Computed values

Task: estimate the r2SCAN+rVV10 result for monoclinic C$_{5}$H$_{11}$NNiO$_{7}$S [P2$_{1}$].
Answer: formation energy -0.74 eV atom⁻¹

Q: What does DFT (r2SCAN) give for rhombohedral ZrTa(PO$_{4}$)$_{3}$ [R3c]?
A: The energy spacing of the two uppermost valence bands is 0.00 eV.

Q: What does DFT (r2SCAN) give for triclinic RbC$_{2}$N$_{7}$O$_{6}$ [P$\bar{1}$]?
A: The calculated lowest direct bandgap is 2.66 eV.

Q: What does DFT (r2SCAN) give for cubic MnAuZn$_{2}$ [Fm$\bar{3}$m]?
A: The Au–Zn nearest-neighbor distance is 2.68 Å and the Mn–Zn nearest-neighbor distance is 2.68 Å.